At the LAK on r2SCAN geometries level, an In atom (bonded to 5 O; 2.56 Å from the defect) at interstitial H (charge -1; as H on metal; nearest metals Zn at 1.7 Å, Zn at 1.7 Å, In at 2.6 Å, Ga at 3.3 Å and Zn at 3.3 Å) in amorphous InGaZnO4 (remark: such values missed their lab check, which had only other elements; a learned potential made the glass; usually not the lowest form at this charge) shows a quadrupole coupling C_Q of ¹¹⁵In of -326 MHz.